Computed values

[HISS] alpha-quartz SiO2 in P3221, #154, Ga-H pair (Ga_Si–H_i), net spin moment: 1 μB for charge -1, 0 μB for charge -2, metastable defect configuration for charge -1 (remark: one charge is never the lowest (negative U); the pair isn't bound at some charges; this method missed its lab check): ε(-/2-) − Ev = 6.55 eV, Ec − ε(-/2-) = 2.42 eV
[hybrid DFT (HSE06)] substitutional Na on the W site in freestanding 2H-WSe2 monolayer (remark: such values missed their lab check): ε(-/2-) − Ev = 1.96 eV, Ec − ε(-/2-) = 0.12 eV, CTL (-1/-2) w.r.t. vacuum = -3.52 eV
[r2SCAN+rVV10] vanadium on Mo's site beside an adatom of H in free-standing monolayer 2H-MoS2 (remark: such values missed their lab check): ε(+/0) − Ev = -0.27 eV, Ec − ε(+/0) = 2.04 eV, CTL (+1/0) w.r.t. vacuum = -6.43 eV, ε(0/-) − Ev = 2.05 eV, Ec − ε(0/-) = -0.28 eV, CTL (0/-1) w.r.t. vacuum = -4.11 eV
[r2SCAN+rVV10 with spin–orbit coupling] substitutional Pb on the W site in freestanding 2H-WS2 monolayer (remark: the same atoms are lower as another defect; such values missed their lab check): ε(+/0) − Ev = -0.04 eV, Ec − ε(+/0) = 1.75 eV, CTL (+1/0) w.r.t. vacuum = -5.76 eV, ε(0/-) − Ev = 0.85 eV, Ec − ε(0/-) = 0.86 eV, CTL (0/-1) w.r.t. vacuum = -4.87 eV
[HISS] Si-I, Pt at a substitutional site (Pt_Si), μ_tot(q = +1) = 1 μB, μ_tot(q = 0) = 0 μB (remark: the spin is unsure; this method missed its lab check): ε(+/0) − Ev = 0.45 eV, Ec − ε(+/0) = 0.97 eV [measured: Si (Fd-3m): defect level above the valence band = 0.31 eV (for Pt, donor 0/+, substitutional), defect level below the conduction band = 0.85 eV (for Pt, donor, substitutional)]
[hybrid DFT (HSE06)] HfZrO4 in Pc, #7, Al-N pair (Al_Zr–N_O), ordered alloy, lowest-energy configuration for each charge state (remark: not checked against measurements): ε(+/-) − Ev = 2.43 eV, pressure dependence of the (+1/-1) level above EV, d(ET − EV)/dP = -7 meV/GPa, pressure coefficient of EC − ε(+1/-1) = 18 meV/GPa
[hybrid DFT (HSE06)] Se-for-Sn substitution in suspended single-layer SnSe with puckered (phosphorene-like) structure (remark: one charge is never the lowest in HSE06 (negative U); such values missed their lab check): ε(2+/+) − Ev = 0.06 eV, Ec − ε(2+/+) = 1.54 eV, CTL (+2/+1) w.r.t. vacuum = -4.71 eV
[r2SCAN with HSE06 band edges] sinoite (Si2ON2), Fe interstitial (Fe_i) (remark: a lower state may be missing; less sure for a partly filled d or f shell; the host's gap may be too narrow): ε(+/-) − Ev = 4.57 eV, Ec − ε(+/-) = 2.04 eV, ε(-/2-) − Ev = 5.49 eV, Ec − ε(-/2-) = 1.13 eV
[DFT (r2SCAN)] monoclinic HfO2 in P21/c, #14, substitutional P on the Hf site (P_Hf), global-minimum configuration found for each charge state (remark: not checked against measurements): ε(+/-) − Ev = 2.39 eV, pressure dependence of the (+1/-1) level above EV, d(ET − EV)/dP = 11 meV/GPa, pressure coefficient of EC − ε(+1/-1) = -6 meV/GPa
[r2SCAN with HSE06 band edges] 3C-SiC, Ta interstitial (Ta_i) (remark: a lower state may be missing; spin-orbit coupling matters here, and is left out; less sure for a partly filled d or f shell; an unsure finite-size correction): ε(3+/2+) − Ev = 1.21 eV, Ec − ε(3+/2+) = 1.02 eV
[hybrid DFT (HSE06)] InAl7N8 in Cm, #8, substitutional Fe on the In site (Fe_In), ordered phase of the alloy (remark: less sure for a partly filled d or f shell; the host's gap may be too narrow; this method missed its lab check): ε(+/0) − Ev = 0.33 eV, Ec − ε(+/0) = 4.22 eV, ε(0/-) − Ev = 3.32 eV, Ec − ε(0/-) = 1.23 eV
[hybrid DFT (HSE06)] O atom adsorbed on the surface of a freestanding 1T-SnSe2 monolayer (remark: the defect holds the carrier little better than the perfect sheet does; the same atoms are lower as another defect; such values missed their lab check): ε(2+/0) − Ev = 0.11 eV, Ec − ε(2+/0) = 1.41 eV, CTL (+2/0) w.r.t. vacuum = -6.47 eV
[DD-RSH-CAM] α-Si3N4, substitutional H on the N site (H_N), Wyckoff 2a site, 3-fold coordinated by Si, mean neighbour distance 1.73 Å: ε(2+/0) − Ev = 2.33 eV, Ec − ε(2+/0) = 4.92 eV
[hybrid DFT (HSE06)] cassiterite (SnO2), substitutional Si on the Sn site (Si_Sn), global-minimum configuration found for each charge state (remark: not checked against measurements): ε(+/0) − Ev = 0.48 eV, pressure dependence of the (+1/0) level above EV, d(ET − EV)/dP = -15 meV/GPa, pressure coefficient of EC − ε(+1/0) = 70 meV/GPa
[rev-vdW-DF2] Ta on Zr's site beside an adatom of H in free-standing monolayer 1T-ZrS2 (remark: such values missed their lab check): ε(2+/+) − Ev = 0.56 eV, Ec − ε(2+/+) = 0.58 eV, CTL (+2/+1) w.r.t. vacuum = -6.03 eV, ε(+/0) − Ev = 0.96 eV, Ec − ε(+/0) = 0.18 eV, CTL (+1/0) w.r.t. vacuum = -5.63 eV
[hybrid DFT (HSE06)] wurtzite GaN in P63mc, #186, As interstitial (As_i) (remark: a lower state may be missing; the host's gap may be too narrow; this method missed its lab check): ε(3+/+) − Ev = 1.33 eV, Ec − ε(3+/+) = 1.89 eV, ε(+/0) − Ev = 1.93 eV, Ec − ε(+/0) = 1.29 eV, ε(0/-) − Ev = 2.75 eV, Ec − ε(0/-) = 0.47 eV